First-principles data

tantalum disilicide (space group P3112, #151), Ta-site Sb, on 1 of 9 sublattice sites / OFR2 (remark: doubtful: it includes the strain energy of another functional's geometry) / energy of substitution: 5.61 eV
δ-AuSn (space group P63/mmc), Be substituting for Au, 1 in 16 / hybrid DFT (HSE06) (remark: doubtful: it includes the strain energy of another functional's geometry) / energy of substitution: 0.94 eV
Ti2Sn (space group P63/mmc, #194), Sn-site Ca, on 1 of 12 sublattice sites / PET-OMAD-S (machine-learned potential) / energy of substitution: 3.67 eV
PuIr3B2 (space group P6/mmm, #191), Ir-site Pd, on 1 of 18 sublattice sites / hybrid DFT (HSE06) (remark: doubtful: it includes the strain energy of another functional's geometry) / energy of substitution: -0.90 eV
CoGa2 (space group P21/m), Al substituting for Ga (11-fold site), 1 in 24 / optB88-vdW (remark: doubtful: it includes the strain energy of another functional's geometry) / energy of substitution: -0.45 eV
Sn4Ge5Si7 (space group Cm), Pb substituting for Si (site 1 of 7), 1 in 14 / DFT (PBEsol) / energy of substitution: 0.88 eV
InGaAlSb3 (space group Pm, #6), Al-site Zn (site 2 of 2), on 1 of 4 sublattice sites / DFT (LDA) (remark: doubtful: it includes the strain energy of another functional's geometry) / energy of substitution: 0.50 eV
TaW6Mo (space group Cmmm), Cr substituting for Mo, 1 in 4 / DFT (PBEsol) / energy of substitution: 0.51 eV
Au7In6Sn2 (space group R3, #146), In-site Zn (11-fold site), on 1 of 12 sublattice sites / r2SCAN+SOC (remark: doubtful: it includes the strain energy of another functional's geometry) / energy of substitution: -0.02 eV
Sc3AlO6 (space group C2/m, #12), Sc-site Ti (5-fold site), on 1 of 12 sublattice sites / PET-OMat-S (machine-learned potential) / energy of substitution: 1.48 eV
GaAl3PAs3 (space group Amm2, #38), Al-site In (next to 4 As), on 1 of 18 sublattice sites / PET-OMAD-S+D3(BJ) (machine-learned potential) / energy of substitution: 0.64 eV
alpha-molybdenum diboride (space group P6/mmm, #191), Mo-site Sb, on 1 of 18 sublattice sites / PET-MAD-S 1.6 (machine-learned potential) / energy of substitution: 5.67 eV
Ca2MgCu2 (space group P-3m1, #164), Mg-site Pb, on 1 of 6 sublattice sites / GAM (remark: doubtful: it relaxed to a cell whose proportions differ from the given one's by over 8%) / energy of substitution: 0.29 eV
Cd2Hg2SeTe3 (space group Pmm2, #25), Hg-site Au, on 1 of 8 sublattice sites / DFT (r2SCAN) / energy of substitution: 0.88 eV
Ba2LaNbO6 (space group R-3), Ti substituting for Nb, 1 in 4 / DFT (r2SCAN) / energy of substitution: 1.96 eV
HfCoNiSi3 (space group R3m, #160), Ni-site Au, on 1 of 4 sublattice sites / SevenNet-l3i5 (machine-learned potential) / energy of substitution: 0.31 eV
stannite-type Cu2CdGeTe4, Cd-site Mo, on 1 of 5 sublattice sites / r2SCAN+rVV10 (remark: doubtful) / energy of substitution: 2.42 eV
L12 Pt3In (space group Pm-3m, #221), Pt-site Ni, on 1 of 24 sublattice sites / hybrid DFT (HSE06) (remark: doubtful: it includes the strain energy of another functional's geometry) / energy of substitution: 0.57 eV
K2TaNbO6 (space group Cm, #8), Nb-site Zr, on 1 of 4 sublattice sites / DFT (r2SCAN) / energy of substitution: 0.50 eV
Ti2Si3 (space group Fmmm, #69), Ti-site Zr (11-fold site), on 1 of 12 sublattice sites / DFT (PBEsol) / energy of substitution: -0.46 eV
Ba2Mg3Al (space group R-3m), Pb substituting for Al, 1 in 4 / SCAN (remark: doubtful: it includes the strain energy of another functional's geometry) / energy of substitution: -1.34 eV
Sb2AsS2 (space group C2/m, #12), Sb-site Pt (3-fold site), on 1 of 12 sublattice sites / optB88-vdW (remark: doubtful: it includes the strain energy of another functional's geometry) / energy of substitution: 1.15 eV
PtN2 (space group Pa-3), Cl substituting for Pt, 1 in 8 / N12 / energy of substitution: 5.42 eV
SrIrRh2Ga4 (space group R-3m, #166), Sr-site Na, on 1 of 4 sublattice sites / DFT (PBEsol) / energy of substitution: 1.46 eV
PdSi2P3 (space group Imm2, #44), P-site S (next to 2 Pd and 2 Si), on 1 of 15 sublattice sites / DFT (r2SCAN) / energy of substitution: 0.15 eV
4Hb-tantalum disulphide, Ta-site vanadium (site 1 of 2), on 1 of 12 sublattice sites / SevenNet-l3i5 (machine-learned potential) (remark: doubtful: it includes the strain energy of another functional's geometry) / energy of substitution: 0.43 eV
Fe2O3 (space group R-3c), P substituting for O, 1 in 24 / r2SCAN+rVV10 / energy of substitution: 4.58 eV
copper germanium sulphide (space group Imm2, #44), S-site N (next to 3 Cu and 1 Ge), on 1 of 15 sublattice sites / r2SCAN+SOC (remark: doubtful: it includes the strain energy of another functional's geometry) / energy of substitution: 1.90 eV
BaCu2P4 (space group Fddd, #70), P-site O, on 1 of 24 sublattice sites / SevenNet-l3i5 (machine-learned potential) / energy of substitution: -1.44 eV
ordered WSe0.75Te1.25 (space group P3m1, #156), Te-site Sb (site 3 of 5), on 1 of 15 sublattice sites / rVV10 / energy of substitution: 1.07 eV
Ga4SnSb2Te (space group I-42m), P substituting for Te, 1 in 4 / r2SCAN+D3(BJ)+SOC (remark: doubtful: it includes the strain energy of another functional's geometry) / energy of substitution: 0.25 eV
Cd4SSe2Te (space group Pma2, #28), Cd-site In (next to 1 S, 1 Se and 2 Te), on 1 of 16 sublattice sites / hybrid DFT (HSE06) / energy of substitution: 1.11 eV